Computed values

With PBEsol on HSE06 geometries, we obtain for a Cr-on-Hf substitution (CrHf) in monoclinic HfO₂ (charge +2, spin 1, about C1 symmetry, nucleus: Hf with 7 O at 2.03 to 2.24 Å, 3.08 Å from the atom with the most spin) (remark: hardly checked against measurements for such a metal; a lower, rearranged state exists; not a gapped ground state in this method; the isotropic part lacks core polarization) an isotropic hyperfine coupling constant of ¹⁷⁷Hf of 22.1 MHz and a dipolar ¹⁷⁷Hf hyperfine coupling constant T (A∥ = a_iso + 2T) of 1.36 MHz.